When BeZnS2 (space group P-6m2, hexagonal) is calculated with DFT-LDA (remark: doubtful), the lowest optical-branch frequency at the BZ center (negative for an imaginary mode) is -352.9 cm^-1.

When Si2N2O (disilicon dinitride oxide) (space group Cmc21, orthorhombic) (-2% equibiaxial strain in (010)) is calculated with PET-OMat-S (machine-learned potential), the lowest optical-branch frequency at the BZ center (negative for an imaginary mode) is 190.3 cm^-1.